When $\mathrm{Zn_{i}}$ in InSb is calculated with DD-RSH-CAM, the distance between Zn and its nearest neighbor Sb in the +2 charge state is 2.70 angstrom and the distance between Zn and its nearest neighbor Sb in the +1 charge state is 2.80 angstrom.